Task: estimate the optB88-vdW//rev-vdW-DF2 result for the reaction Al(CH3)(Cp)* → Al(Cp)* + CH3* on Al-terminated Al3Ti(110) (remark: the same calculation in rev-vdW-DF2 missed its lab check).
Answer: activation energy (Ea) relative to the adsorbed reactant state 0.11 eV